Computed values

Ta4Nb in I4/m by optB88-vdW => density of states N(E) averaged over approximately E<sub>F</sub> ± 0.4 eV 1.364 states/eV per atom
Au<sub>4</sub>Ca<sub>2</sub>MgSr in #166 by PET-OMAD-S (machine-learned potential) => volume 22.5 Å3/atom
La2TaNbO8 in P2, Lu substituting for La (site 1 of 2), 1 in 4 by HSE06 (remark: doubtful: it includes the strain energy of another functional's geometry) => substitution energy E<sub>sub</sub> 0.45 eV
high-pressure clinoenstatite (MgSiO3) in C2/c, H substituting for O (4-fold site), 1 in 24 by HSE06 => substitution energy E<sub>sub</sub> 7.50 eV
Au<sub>3</sub>TiZn<sub>3</sub> in #148 by MACE-MPA-0 (machine-learned potential) => lowest ω<sub>opt</sub>(Γ) (< 0 if imaginary) 38.01 1/cm
Ti6Pt7Al16 in Fm-3m, Ag substituting for Pt (site 1 of 2), 1 in 7 by optB86b-vdW (remark: doubtful: it includes the strain energy of another functional's geometry) => substitution energy E<sub>sub</sub> 3.01 eV
Ag<sub>3</sub>Se<sub>4</sub>V in #215 by LDA => calculated widest band gap in the vicinity of the Fermi level 0.489 eV, calculated HOMO-LUMO gap 0.489 eV
LaY2Ni4Zn2 in C2/m, Ti substituting for Y, 1 in 8 by r2SCAN => substitution energy E<sub>sub</sub> 0.94 eV
Al<sub>2</sub>CuNi<sub>2</sub> in #156 by PBEsol => density of states N(E) averaged over approximately E<sub>F</sub> ± 0.2 eV 0.518 states/eV per atom, Hill-averaged shear modulus G<sub>H</sub> 51.69 GPa, modulus of elasticity (Hill average) 138.8 GPa, second-order elastic constant C<sub>11</sub> 224.5 GPa, second-order elastic constant C<sub>12</sub> 126.1 GPa, second-order elastic constant C<sub>13</sub> 81.81 GPa
Al4P2AsSb in Amm2, Se substituting for As, 1 in 6 by optB88-vdW (remark: doubtful: it includes the strain energy of another functional's geometry) => substitution energy E<sub>sub</sub> 0.25 eV
CdMg<sub>3</sub>O<sub>8</sub>Sn<sub>2</sub> in #12, Al<sub>Sn</sub>, substituted fraction x = 1/4 by LDA (remark: doubtful: it includes the strain energy of another functional's geometry) => substitution energy E<sub>sub</sub> -1.75 eV
AsCoO<sub>4</sub> in #74 by PBEsol => lowest ω<sub>opt</sub>(Γ) (< 0 if imaginary) 151.8 1/cm